Calculated properties

PBE run on ordered Cd0.5Zn0.5Se (P3m1, trigonal) finished: formation energy = -0.64 eV per atom
rev-vdW-DF2 run on SbB5N6 (Cm, monoclinic) finished: formation energy = -0.96 eV per atom
r2SCAN run on CaScSi (P4/nmm) (remark: doubtful: it includes the strain energy of another functional's geometry) finished: formation energy = -0.56 eV per atom
SCAN run on α-GeSe (Pnma) (remark: doubtful: it includes the strain energy of another functional's geometry) finished: formation energy = -0.18 eV per atom; vs experiment: formation enthalpy = -50.3 kJ/mol (298.15 K, fluorine combustion calorimetry)